Calculated properties

1. In3GaTe2S2 (No. 156), (0001)-plane biaxial strain: +0.75%: r2SCAN+D3(BJ) electron effective mass m* 0.14 m_0
2. cassiterite (tin dioxide), under 12 GPa pressure: GLLB-SC electron effective mass m* 0.27 m_0 [observed: SnO2 (rutile, P42/mnm) at ambient pressure: electron mass = 0.24 m_e]
3. SrLuCuS3 (Cmcm): AM05 electron effective mass m* 0.57 m_0
4. VReS4, sheet, +1% biaxial strain in its plane: r2SCAN meta-GGA electron effective mass m* 0.53 m_0